{"formula": "Gd3Y13O24", "sg": "C2", "case": "(001) surface, ending in Gd3YO6 over YO2 and, on the other side, ending in YO2 over Y2O", "xc": "DFT-r2SCAN", "mean surface excess energy per unit area [J/m^2]": 1.31, "occupied surface-state energy relative to the VBM [eV]": 0.42, "unoccupied surface-state position below the conduction band edge [eV]": 0.79, "average tensile surface stress (τ_11 + τ_22)/2 [N/m]": 0.3}
{"formula": "Ag₃Cu₃P₂S₈ (01-1)", "sg": "P1", "case": "Ag termination above S and, on the other side, AgS termination above AgS and Cu", "xc": "DFT-r2SCAN", "mean surface excess energy per unit area [J/m^2]": 0.19, "average tensile surface stress (τ_11 + τ_22)/2 [N/m]": -0.1}